First-principles data

Crystal	Theory	Interfacial energy γ [J/m^2]
HfMo₂ in contact with CdZnTe₂(001)	r²SCAN	0.73
Ta in contact with CdZnTe₂(110)	r²SCAN	0.94